Calculated properties

Crystal, Symmetry, System, measured, Method, Result
Fe2PtNi2, "Cm, No. 8", -, -, MACE-MPA-0 (machine-learned potential), lowest zone-center optical phonon frequency (negative if imaginary) 103.5 cm-1
hexagonal close-packed ruthenium, -, biaxially strained by -1.2% in the (11-20) plane, -, GFN1-xTB (tight binding), lowest zone-center optical phonon frequency (negative if imaginary) 165.6 cm-1
TaMo, "Cmmm, No. 65", biaxially strained by +1.5% in the (100) plane, -, PET-OMat-S (machine-learned potential), lowest zone-center optical phonon frequency (negative if imaginary) 154.4 cm-1
ordered Cd0.5Zn0.5S, "P3m1, No. 156", -, -, PBEsol, lowest zone-center optical phonon frequency (negative if imaginary) 49.46 cm-1; direction-averaged optical dielectric constant 6.180; zero-frequency electronic refractive index (directional average) 2.486
Cd2AsCl, "P3m1, No. 156", biaxially strained by -3.6% in the (0001) plane, -, PBEsol+D3(BJ), lowest zone-center optical phonon frequency (negative if imaginary) 19.37 cm-1
W3Nb4, R-3m, -, -, PET-OMat-S (machine-learned potential), lowest zone-center optical phonon frequency (negative if imaginary) 32.09 cm-1
TaW2Co2, "I4/mmm, No. 139", -, -, EAM (force field), lowest zone-center optical phonon frequency (negative if imaginary) 103.0 cm-1
CaCd2As2, "P-3m1, No. 164", biaxially strained by +3% in the (0001) plane, -, MACE-MPA-0 (machine-learned potential), lowest zone-center optical phonon frequency (negative if imaginary) 57.57 cm-1
Al2NP, "P-4m2, No. 115", -, -, r2SCAN, lowest zone-center optical phonon frequency (negative if imaginary) 226.6 cm-1
cubic perovskite barium stannate, -, uniaxially strained by +0.5% along [111], -, vdW-DF2, lowest zone-center optical phonon frequency (negative if imaginary) 99.26 cm-1
LiCo2AlO4, "C2/m, No. 12", -, -, MACE-MPA-0 (machine-learned potential), lowest zone-center optical phonon frequency (negative if imaginary) 135.8 cm-1
SrPbO2, "P4/mmm, No. 123", -, -, MACE-MPA-0 (machine-learned potential), lowest zone-center optical phonon frequency (negative if imaginary) -184.3 cm-1
GdGaAl2O6, "Cm, No. 8", -, -, SevenNet-0+D3(BJ) (machine-learned potential), lowest zone-center optical phonon frequency (negative if imaginary) 75.02 cm-1
Sn3SSe2, "P-3m1, No. 164", -, -, PBEsol, lowest zone-center optical phonon frequency (negative if imaginary) 38.86 cm-1
NbFe3, "Fm-3m, No. 225", in the NbW3 lattice, -, r2SCAN, lowest zone-center optical phonon frequency (negative if imaginary) 128.2 cm-1
GaAlSb2, R3m, "+2% biaxial strain in the (0001) plane, other dimensions held", -, PBEsol, lowest zone-center optical phonon frequency (negative if imaginary) 44.88 cm-1
CdPbSe2, "P3m1, No. 156", in the CdHgSe2 lattice, -, PBEsol, lowest zone-center optical phonon frequency (negative if imaginary) -32.06 cm-1
1T-titanium diselenide, "P-3m1, No. 164", under 4 GPa, -, PBE+D3(BJ), lowest zone-center optical phonon frequency (negative if imaginary) 147.3 cm-1
GaSbSe2Te, -, "two-dimensional structure, biaxial strain ε_∥ = +1.5%", -, PBE, lowest zone-center optical phonon frequency (negative if imaginary) -32.17 cm-1
ZrGeO4, P21/c, -, -, MACE-MPA-0+D3(BJ) (machine-learned potential), lowest zone-center optical phonon frequency (negative if imaginary) 65.25 cm-1
ordered HgS0.75Se0.25, "P3m1, No. 156", -, -, r2SCAN, lowest zone-center optical phonon frequency (negative if imaginary) 17.51 cm-1
AlIn2GaAs4, "P-42m, No. 111", -, -, r2SCAN, lowest zone-center optical phonon frequency (negative if imaginary) 56.10 cm-1
HfTiO4, P-4m2, on the lattice of HfZrO4, "HfTiO4 (orthorhombic, Pbcn): refractive index 2.08 (film, at 550 nm, as deposited, XPS Hf:Ti 0.48:0.52)", PBEsol, lowest zone-center optical phonon frequency (negative if imaginary) -164.9 cm-1; direction-averaged optical dielectric constant 6.853; zero-frequency electronic refractive index (directional average) 2.618; extraordinary minus ordinary refractive index -0.375
AlB2-type vanadium diboride, "P6/mmm, No. 191", -, -, PET-OMAD-S (machine-learned potential), lowest zone-center optical phonon frequency (negative if imaginary) 459.8 cm-1
ordered Mg0.75Zn0.25O, "P4/mmm, No. 123", -, -, PBE, lowest zone-center optical phonon frequency (negative if imaginary) 145.7 cm-1; direction-averaged optical dielectric constant 3.676
GeSSe, -, "two-dimensional structure, uniaxially strained in-plane by -1.2%, normal to a shortest lattice vector", -, LDA, lowest zone-center optical phonon frequency (negative if imaginary) 124.3 cm-1
hafnium germanate, "P-4m2, No. 115", in the HfTiO4 lattice, -, SevenNet-l3i5 (machine-learned potential), lowest zone-center optical phonon frequency (negative if imaginary) -130.4 cm-1
ZrGa2-type TiAl2, -, biaxially strained by -3.6% in the (001) plane, -, PBE, lowest zone-center optical phonon frequency (negative if imaginary) 227.3 cm-1
TiCoSi, "P-62m, No. 189", "+1% (0001) biaxial strain, out-of-plane dimension fixed", -, PBE, lowest zone-center optical phonon frequency (negative if imaginary) 90.66 cm-1
ZnTlScO4, "R3m, No. 160", -, -, SevenNet-l3i5+D3(BJ) (machine-learned potential), lowest zone-center optical phonon frequency (negative if imaginary) 65.44 cm-1
zinc tin nitride, "P3m1, No. 156", -, -, SevenNet-l3i5 (machine-learned potential), lowest zone-center optical phonon frequency (negative if imaginary) 90.87 cm-1
Li2TaNbO6, C2, -, -, MACE-MPA-0 (machine-learned potential), lowest zone-center optical phonon frequency (negative if imaginary) 40.98 cm-1